compound	case	functional	remark	segregation energy from its most stable site in bulk Ru (negative if bound) [eV]
O interstitial at the asymmetric 77° (9 -5 -4 -3)/(-3 8 -5 -7) grain boundary in hcp Ru	MLFF-screened site, rank 98 out of 116 counting from the most stable, areal solute concentration 1.09 atoms/nm²	r2SCAN	not checked against measurements; may depend on the cell's size	-0.23